{"formula": "Na2PbRu3O8", "sg": "R3m", "xc": "r2SCAN meta-GGA", "CBM effective mass [m_e]": 31.00}
{"formula": "tetragonal MoO6Ta2", "sg": "P4_2/mnm, tetragonal", "xc": "r²SCAN+U", "CBM effective mass [m_e]": 1.10}
{"formula": "Rb2AgMgCl5", "sg": "Cmc21", "xc": "r²SCAN+rVV10", "CBM effective mass [m_e]": 0.49}
{"formula": "trigonal Cl2HN3Sr6", "sg": "P-3m1, trigonal", "xc": "r2SCAN meta-GGA", "CBM effective mass [m_e]": 0.83}
{"formula": "orthorhombic AcCl8KPb2", "sg": "Pmmm, orthorhombic", "xc": "r²SCAN+rVV10", "CBM effective mass [m_e]": 0.48}
{"formula": "tetragonal Br2ClPbRb", "sg": "I4/mcm, tetragonal", "xc": "r²SCAN+rVV10", "CBM effective mass [m_e]": 0.34}
{"formula": "rhombohedral Li4Np3Se8", "sg": "R-3m, rhombohedral", "xc": "r²SCAN+rVV10", "CBM effective mass [m_e]": 24.00}
{"formula": "orthorhombic AlBiSe3", "sg": "Ama2, orthorhombic", "xc": "r²SCAN+rVV10", "CBM effective mass [m_e]": 0.45}
{"formula": "triclinic C26H42Cl4N4O", "sg": "P1, triclinic", "xc": "r²SCAN+rVV10", "CBM effective mass [m_e]": 47.00}
{"formula": "orthorhombic Ba5Bi4", "sg": "Cmce, orthorhombic", "xc": "r²SCAN+rVV10", "CBM effective mass [m_e]": 1.30}
{"formula": "triclinic Br6Li2NaTi", "sg": "P1, triclinic", "xc": "r²SCAN+U+rVV10", "CBM effective mass [m_e]": 8.90}
{"formula": "monoclinic CrLi2O4V", "sg": "P2/m, monoclinic", "xc": "r²SCAN+U", "CBM effective mass [m_e]": 3.40}
{"formula": "monoclinic IK3O6Rb2", "sg": "C2/m, monoclinic", "xc": "r2SCAN meta-GGA", "CBM effective mass [m_e]": 0.51}
{"formula": "hexagonal Ca5O13V3", "sg": "P6_3/m, hexagonal", "xc": "r2SCAN meta-GGA", "CBM effective mass [m_e]": 12.00}
{"formula": "monoclinic AsCuO4Tl2", "sg": "P2_1/c, monoclinic", "xc": "r2SCAN meta-GGA", "CBM effective mass [m_e]": 0.77}
{"formula": "orthorhombic H5NbSr", "sg": "Pnnm, orthorhombic", "xc": "r2SCAN meta-GGA", "CBM effective mass [m_e]": 0.27}
{"formula": "orthorhombic Cu2O5Yb2", "sg": "Pna2_1, orthorhombic", "xc": "r2SCAN meta-GGA", "CBM effective mass [m_e]": 23.00}
{"formula": "tetragonal Br2ErO2Y", "sg": "P4mm, tetragonal", "xc": "r²SCAN+rVV10", "CBM effective mass [m_e]": 0.58}
{"formula": "tetragonal AsCuKO4", "sg": "I-4, tetragonal", "xc": "r2SCAN meta-GGA", "CBM effective mass [m_e]": 24.00}
{"formula": "triclinic CrLaO6Ru", "sg": "P-1, triclinic", "xc": "r²SCAN+U", "CBM effective mass [m_e]": 36.00}
{"formula": "Rb3Pb2Br3Cl4", "sg": "Imm2", "xc": "r²SCAN+rVV10", "CBM effective mass [m_e]": 0.36}
{"formula": "monoclinic CeRb2Se6U2", "sg": "C2/m, monoclinic", "xc": "r²SCAN+rVV10", "CBM effective mass [m_e]": 1.70}
{"formula": "hexagonal CeCl2H", "sg": "P6_3/mmc, hexagonal", "xc": "r²SCAN+rVV10", "CBM effective mass [m_e]": 26.00}
{"formula": "C7H8Br3N", "sg": "P21/c", "xc": "r²SCAN+rVV10", "CBM effective mass [m_e]": 8.90}
{"formula": "orthorhombic NiO4TiZn", "sg": "Imma, orthorhombic", "xc": "r²SCAN+U", "CBM effective mass [m_e]": 1.30}
{"formula": "monoclinic C8H6Cl4CuN4", "sg": "P2_1/c, monoclinic", "xc": "r²SCAN+rVV10", "CBM effective mass [m_e]": 11.00}
{"formula": "orthorhombic BS6Y3", "sg": "Cmc2_1, orthorhombic", "xc": "r2SCAN meta-GGA", "CBM effective mass [m_e]": 0.90}
{"formula": "monoclinic BiGaIr2S6", "sg": "P2_1/m, monoclinic", "xc": "r2SCAN meta-GGA", "CBM effective mass [m_e]": 1.00}
{"formula": "cubic HfNiO6Sr2", "sg": "Fm-3m, cubic", "xc": "r²SCAN+U", "CBM effective mass [m_e]": 0.55}
{"formula": "Ba2CuTeO6", "sg": "I4/mmm", "xc": "r2SCAN meta-GGA", "CBM effective mass [m_e]": 2.20}
{"formula": "RbIrHCl6", "sg": "Pm", "xc": "r²SCAN+rVV10", "CBM effective mass [m_e]": 4.40}
{"formula": "monoclinic Ni4O5Zn", "sg": "C2/m, monoclinic", "xc": "r²SCAN+U", "CBM effective mass [m_e]": 0.31}